* Al(C2H5)F2* → Al(C2H5)F* + F* step on Al-terminated D0₂₃-ZrAl3(110): harmonic transition-state theory on r²SCAN+rVV10//rev-vdW-DF2 (remark: the same calculation in rev-vdW-DF2 missed its lab check on barriers) log10 of the forward rate constant in s⁻¹ at 200 °C 7.4, log10 of the forward rate constant in s⁻¹ at 300 °C 8.4, log10 of the forward rate constant in s⁻¹ at 400 °C 9.1, log10(k_rev/s⁻¹) at 300 °C, per site at unit coverages 10.5, log10 of the reactive uptake coefficient per gas-surface collision at T = 300 °C 0.0
* H2S/porous graphene (one molecule, free-standing sheet, fused two-ring C10 unit removed, 8 rim atoms with one H each), translocation transition state: r²SCAN+rVV10 (remark: a lower path may be missing) harmonic vibrational wavenumber ν̃ of the guest, 7th highest mode, host atoms frozen 156 cm⁻¹
* α-cristobalite SiO2(101) with a single-silanol density of 4.9 nm⁻², band of the O-H stretch of hydrogen-bonded OH bonded to Mo (one mode per cell) at the reacting site after the step O-MoCl3(OH)* + H2O → O-MoCl2(OH)2* + HCl (earlier: MoCl5 binds at O-H and loses Cl as HCl, then H2O replaces the grafted group's Cl with OH, releasing HCl), lateral cell size 1.6 nm²: r²SCAN+rVV10 (remark: the product may have lower forms) average length of the stretching bonds 0.996 Å, interatomic force constant along the bond axis, from the Cartesian Hessian 34.3 eV/Å², d_HB(H···O) 1.66 Å
* amorphous Ga-Zn-O with Ga:Zn = 5:1, O atom (bonded to 3 Ga; 3.54 Å from the defect) at interstitial H (charge -1; as H on metal; nearest metals Ga at 1.6 Å, Ga at 1.7 Å, Ga at 2.8 Å, Ga at 3.0 Å and Ga at 3.1 Å): DFT (r2SCAN) (remark: such values missed their lab check; a learned potential made the glass; usually not the lowest form at this charge) ¹⁷O quadrupolar coupling constant C_Q 5.63 MHz, asymmetry parameter of the nuclear quadrupole interaction 0.53